DFT results

With r2SCAN+rVV10, we obtain for CaNaI<sub>3</sub> (Pnma) an electron density-of-states effective mass of 1.24 m0, a lightest principal electron mass of 0.67 m0, an electron effective mass in the heaviest direction of 1.26 m0, a vertical energy gap from the conduction band edge to the next band up of 0.00 eV, a valence-band DOS effective mass of 1.69 m0 and a hole effective mass in the lightest direction of 0.56 m0.